We ran r²SCAN+rVV10 on an α-cristobalite SiO₂(101) surface carrying 4.9 fluorine atoms per nm² on which 1.8 oxygen atoms per nm² have then been exchanged for 2 F apiece (in-plane supercell area: 1.63 nm2) (remark: from a provisional projection) and found that its initial mean ICOHP of intact Si–O backbonds, surface Si later bonded to 1 added F is -9.09 eV and its mean ICOHP per intact Si–O back bond in the modified surface, surface Si carrying 1 added F is -9.22 eV.
When a previously adsorbate-free noncrystalline InGaZnO₄ surface carrying 15.5 hydrogen adatoms per square nanometer (in-plane supercell area: 1.16 nm2) is calculated with r²SCAN+rVV10 (remark: a rebuilt layer, which a real surface needn't reach; electrons probably enter the slab's conduction band, so it's sensitive to the cell and method; from a provisional projection; one patch of a glass that a learned potential made), the initial mean ICOHP of intact Zn–O backbonds, surface Zn later bonded to 1 added H is -2.06 eV and the mean ICOHP per intact Zn–O back bond in the modified surface, surface Zn carrying 1 added H is -1.61 eV.
When an initially bare amorphous HfO₂ slab with 7.5 O/nm² removed and 2 Cl added in place of each (in-plane supercell area: 1.20 nm2) is calculated with r²SCAN+rVV10 (remark: a rebuilt layer, which a real surface needn't reach; from a provisional projection; one patch of a glass that a learned potential made; the slab may be too thin), the initial mean ICOHP of intact Hf–O backbonds, surface Hf later bonded to 2 added Cl is -5.16 eV and the mean ICOHP per intact Hf–O back bond in the modified surface, surface Hf carrying 2 added Cl is -5.13 eV.
When anatase-phase TiO₂(101) slab, bare at the start, after O → 2 Br replacement at 5.2 O sites per nm² (in-plane supercell area: 1.16 nm2) is calculated with r²SCAN+rVV10 (remark: a rebuilt layer, which a real surface needn't reach; from a provisional projection), the bond-averaged ICOHP before surface treatment for the retained back bonds to oxygen of a raised surface titanium atom binding 1 added Br is -5.04 eV and the avg. intact Ti-O back-bond ICOHP (after modification, lifted surface Ti bonded to 1 added Br) is -5.12 eV.
We ran r²SCAN+rVV10 on a structurally rearranged OH-functionalized amorphous Al₂O₃ surface following OH-to-Br ligand exchange at 5.4 nm⁻² (in-plane supercell area: 1.11 nm2) (remark: a rebuilt layer, which a real surface needn't reach; from a provisional projection; one patch of a glass that a learned potential made) and found that its initial mean ICOHP of intact Al–O backbonds, surface Al later bonded to 1 added Br is -5.41 eV and its mean ICOHP per intact Al–O back bond in the modified surface, surface Al carrying 1 added Br is -5.31 eV.